LiCaCoF6 (C2/c), element: Li / r2SCAN+U / binding energy averaged over all Li atoms in the crystal 6.23 eV per atom / average voltage for full Li extraction 6.23 V / volume expansion on Li insertion, relative to the empty host 3.3 % / ΔE vs. competing phases (all Li extracted) 6 meV per atom / energy per unit mass of cathode active material vs. Li 759 Wh/kg